Calculated properties

Ag2CdGeS2Se2 (Fmm2), on the lattice of Ag2CdSnS2Se2 / HSE / calculated energy band gap: 1.03 eV
LaSc5O9 (Cm), -0.8% uniaxial strain along [010] / HSE / calculated lowest direct band-gap energy E_dir: 4.943 eV
ordered In0.75Ga0.25Se (R3m, No. 160), (0001) biaxial strain, ε = -1.5% / HSE06+D3(BJ) / calculated lowest direct band-gap energy E_dir: 1.437 eV / ΔE vs. the undeformed cell: 3.799 meV per atom / mean in-plane stress σ∥ (positive = tensile): -1.539 GPa
B4TaV (P6/mmm, No. 191), superlattice with 1/1 periodicity / vdW-DF-cx / near-Fermi-level density of states (DOS, window half-width ≈ 0.4 eV): 0.393 states/eV per atom